Calculated properties

- monoclinic scandium indium aluminum nitride (Sc3InAl2N6) (space group C2/m): DFT-HSE06 computed widest gap in the density of states around E_F 2.436 eV, computed E_gap (HOMO-LUMO) 2.436 eV
- orthorhombic strontium platinum gallium arsenide (Sr2Pt4Ga3As) (space group C222), point defect V_Ga× (5-fold site), 30-atom cell: DFT-PBEsol average DOS within approximately ±0.4 eV of the Fermi level 0.369 states/eV per atom
- tetragonal VCr2Co5 intermetallic (space group I4/mmm): SOGGA11 (remark: doubtful: it includes the strain energy of another functional's geometry) formation enthalpy 0.07 eV atom⁻¹
- tetragonal LuPO4 (space group P4/nbm): DD-PBE0 computed band-gap energy 7.32 eV [observed: LuPO4 (I41/amd): band gap = 8.3 eV]
- tetragonal MgMnAu2 intermetallic (space group P4/mmm), (110) face, 11.3 Å film: BLYP (remark: doubtful: it includes the strain energy of another functional's geometry) specific surface energy 0.76 J/m²
- tetragonal MgZr3Pd12 intermetallic (space group P4/mmm), point defect V_Zr× (site 2 of 2), 32-atom cell: DFT-r2SCAN average DOS within approximately ±0.4 eV of the Fermi level 0.595 states/eV per atom
- rhombohedral Y2Ga3Al3 intermetallic (space group R-3m), point defect Y_Al×, 32-atom cell: DFT-r2SCAN mean outward NN displacement Δr around the defect 0.105 Å, largest atomic shift in the host crystal 0.836 Å
- In2Ga4P3As3 (space group P-4m2), neutral H interstitial, 24-atom cell: DFT-HSE06 computed E_gap (HOMO-LUMO) 0.499 eV, total spin moment m_s of the cell 1 μ_B, largest on-site spin moment 0.226 μ_B
- Nb3NiS6 (space group P6322), Ga substituting for Ni, 1 in 4: r2SCAN+rVV10 substitution energy 0.10 eV
- tetragonal platinum antimonide (Pt8Sb) (space group I4/mmm), (110) face, 11.9 Å film: SCAN+rVV10 computed band-gap energy 0.00 eV
- tetragonal VMoPt14 intermetallic (space group P4/mmm), point defect Vac_Pt× (site 1 of 5), 32-atom cell: TASK (remark: doubtful) total spin moment m_s of the cell 0.532 μ_B
- monoclinic Ge3Se2Te (space group P2_1/m), (010) face, 4.0 Å film: DFT-PBEsol specific surface energy 0.22 J/m²
- tetragonal strontium bismuth sulfide (Sr4Bi2S) (space group I4/mmm): SOGGA V/N 36.5 A^3/atom
- orthorhombic SnGeO4 (space group Cmmm), point defect S_O (next to 2 Ge and 1 Sn), 1 in 16: DFT-r2SCAN a 6.435 Å, lattice constant b 6.788 Å, lattice constant c 3.090 Å, doped-site bond distance d_avg, averaged over the 3 nearest neighbours 2.273 Å, change in average atomic volume 5.400 %
- orthorhombic Cd6Sn2S4TeSe3 (space group Fmm2): DFT-r2SCAN ρ 6.270 g/cm^3, average nearest-neighbor distance ⟨d_NN⟩ 2.777 Å, a 8.078 Å, lattice constant b 11.42 Å, lattice constant c 16.13 Å, average distance between Se and its 6 nearest neighbours 2.875 Å
- orthorhombic WMo3Cu2Al10 intermetallic (space group Cmmm), point defect Nb_Mo (next to 12 Al), 1 in 6: DFT-HSE06 average DOS within approximately ±0.4 eV of the Fermi level 0.110 states/eV per atom
- tetragonal tantalum silicide (Ta3Si2) (space group P4/mbm), point defect V_Si×, 30-atom cell: DFT-PBEsol average DOS within approximately ±0.4 eV of the Fermi level 0.459 states/eV per atom
- hexagonal BaSrAu4 intermetallic (space group P6/mmm), (11-20) face, 4.8 Å film: DFT-PBEsol average DOS within approximately ±0.2 eV of the Fermi level 0.333 states/eV per atom
- monoclinic niobium tin sulfide (NbSn3S8) (space group P2/m): rVV10 V/N 23.2 A^3/atom
- monoclinic Bi3PS3 (space group P2_1/m), (010) face, 6.1 Å film: DFT (LDA) (remark: doubtful: it includes the strain energy of another functional's geometry) specific surface energy 0.79 J/m²
- YPb3 (space group Pm-3m): optB88-vdW Poisson's ratio ν_H in the Hill approximation 0.416
- LaFe2PN (space group Cmcm), (100) surface, 7.5 Å film: DFT-HSE06 average DOS within approximately ±0.2 eV of the Fermi level 0.350 states/eV per atom
- monoclinic V2W5Mo5 intermetallic (space group C2/m): r2SCAN+SOC average DOS within approximately ±0.4 eV of the Fermi level 0.451 states/eV per atom
- Rb5KAsBi (space group P3m1): DFT-r2SCAN V/N 46.7 A^3/atom